Computed values

| Compound | System | Method | Remark | QCC C_Q for Zn-67 [MHz] |
|---|---|---|---|---|
| amorphous-phase InGaZnO₄ | Zn atom (bonded to 4 O; to 5 O without the defect; 1.90 Å from the defect) at an O vacancy (charge 0; the missing O was bonded to 1 In and 3 Zn; nearest metals Zn at 1.7 Å, Zn at 1.9 Å, In at 2.0 Å, Zn at 2.5 Å and Ga at 3.5 Å) | LAK on r²SCAN geometries | such values missed their lab check; a learned potential made the glass; it may ionize in a larger cell | 31.4 |